Calculations on monoclinic ordered PtGe₀.₅Si₀.₅ (space group P2₁/m) with BLYP (remark: doubtful: it includes the strain energy of another functional's geometry) yield an E_form of -0.4 eV per atom.

Calculations on rock-salt BaS(001) surface (9.6 Å slab) with PET-MAD-S 1.6 (machine-learned potential) yield a specific surface energy of 0.4 J/m2.